With HSE, we obtain for GdIn3O6 (space group Ia-3) a calculated least direct gap of 3.00 eV and a calculated band gap with spin-orbit coupling of 2.98 eV.

With HSE06+D3, we obtain for Cu2BeGeTe4 (space group I-4) a calculated least direct gap of 1.23 eV, a density of 6.12 g/cm³ and an energy above competing phases of -10 meV/atom.